First-principles data

formula, space group, theory, remark, formation energy [eV per atom]
orthorhombic ordered W0.25Mo0.75Te2, "Pmm2, #25", DFT (PBE), doubtful: it includes the strain energy of another functional's geometry, -0.2
trigonal Ni2CuPb, "P3m1, #156", DFT (PBEsol), doubtful: it includes the strain energy of another functional's geometry, 0.2